Simulation summary

## m-hafnium(IV) oxide, F interstitial, spin-polarized, total moment 2 μB at charge state +1 and 1 μB at charge state 0, not the lowest-energy structure but a metastable one at charge state 0
DD-r²SCAN results
remark: the same atoms are lower as another defect; such values missed their lab check
vertical emission energy if radiative (electron capture at charge +1): 3.86 eV